Calculated properties

Calculations on the reaction SiMe2Cl2 → SiC2H6Cl* + Cl* (SiMe2Cl2 = dichlorodimethylsilane) on amorphous Si3N4 with 4.3 NH2 and 4.3 NH per nm² (1.16 nm² cell, gas at 10 Pa) with transition-state theory on ωB97M-V//r²SCAN+rVV10 (remark: r2SCAN+rVV10 missed its lab check on sticking probabilities; its edge-sharing tetrahedra may be unusually reactive; one patch of a glass that a learned potential made; the product can fall back, so it assumes a further step that takes 1 s; the slab has a lower form; with estimated vibrations) yield a log₁₀ of the net reaction rate per surface site (s⁻¹) at 150 °C, side reactions ignored of -5.0, a log₁₀ of the net reaction rate per surface site (s⁻¹) at 250 °C, side reactions ignored of -6.6, a log₁₀ of the net reaction rate per surface site (s⁻¹) at 350 °C, side reactions ignored of -7.7 and a log₁₀ of the net reaction rate per surface site (s⁻¹) at 450 °C, side reactions ignored of -8.6.
With transition-state theory on optB88-vdW//r²SCAN+rVV10, we obtain for the reaction [C2H3O2]* + WF6 → F* + [C2H3O2]WF5 at a full inhibitor layer of acetic acid (bound by AcOH + OH* → C2H3O2* + H2O; 3.4 per nm²) on amorphous SiO2 with 4.1 OH per nm² (1.45 nm² cell, gas at 10 Pa) (remark: not checked against measurements; an unconfirmed saddle; one patch of a glass that a learned potential made; the slab has a lower form; with estimated vibrations) a log₁₀ of the net reaction rate per surface site (s⁻¹) at 250 °C, side reactions ignored of -10.2, a log₁₀ of the net reaction rate per surface site (s⁻¹) at 400 °C, side reactions ignored of -8.1 and a log₁₀ of the net reaction rate per surface site (s⁻¹) at 550 °C, side reactions ignored of -6.8.
Calculations on the reaction Mo(NMe2)4 → C8H23MoN4* + H* (by C-H scission; Mo(NMe2)4 = tetrakis(dimethylamido)molybdenum) at a full inhibitor layer of bis(dimethylamino)dimethylsilane (bound by SiMe2(NMe2)2 → SiC4H12N* + C2H6N*; 1.3 per nm²) on bare W(110) (1.48 nm² cell, gas at 10 Pa) with transition-state theory on rev-vdW-DF2//r²SCAN+rVV10 (remark: not checked against measurements; assumes that the H is carried off; with estimated vibrations) yield a log₁₀ of the net reaction rate per surface site (s⁻¹) at 150 °C, side reactions ignored of -19.3, a log₁₀ of the net reaction rate per surface site (s⁻¹) at 250 °C, side reactions ignored of -16.8 and a log₁₀ of the net reaction rate per surface site (s⁻¹) at 350 °C, side reactions ignored of -15.1.
Calculations on the reaction O-H* + HfCl4 → O-HfCl3* + HCl at a full inhibitor layer of iodoethane (bound by EtI → C2H5* + I*; 1.7 per nm²) on a-HfO2 with a surface OH coverage of 6.7 per nm² (cell footprint 1.19 nm², gas pressure set to 10 Pa) with transition-state theory on HSE06-D3(BJ)//r²SCAN+rVV10 (remark: not checked against measurements; one patch of a glass that a learned potential made; with estimated vibrations) yield a log₁₀ of the net reaction rate per surface site (s⁻¹) at 150 °C, side reactions ignored of -2.1, a log₁₀ of the net reaction rate per surface site (s⁻¹) at 250 °C, side reactions ignored of 0.8 and a log₁₀ of the net reaction rate per surface site (s⁻¹) at 350 °C, side reactions ignored of 2.8.